Computed values

With transition-state theory on optB88-vdW//r2SCAN+rVV10 (no better than guessing on published processes), we obtain for the initial uptake of tetrakis(dimethylamido)hafnium after the inhibitor butanal (100 Pa; a layer with a one-molecule gap in each cell wherever it stays) on bare C54-TiSi2(001) versus amorphous HfO2 with 6.7 OH per nm² (precursor at 10 Pa) (remark: r2SCAN+rVV10 missed its lab check on sticking probabilities; first steps on ideal surfaces, not a film's selectivity; one patch of a glass that a learned potential made; the limits are for a further step that takes 1 s or no time; the slab has a lower form; this approach missed its lab check on selectivity; uptake on HfO2 is rough; uptake on TiSi2(001) is rough) a lower limit of the base-10 logarithm of the rate of uptake on TiSi2(001) relative to that on HfO2 at 150 °C of -11.1 and an upper estimate of the log10 relative uptake rate, TiSi2 (001) versus HfO2, at 150 °C of 0.0.